DFT results

With GGA-PBEsol, we obtain for the neutral Rh vacancy (VRh) (11-fold site) in Rh₆HfSiP₃ in #174 (33-atom cell, chemical potentials of the pure elements) a defect formation energy of 1.65 eV.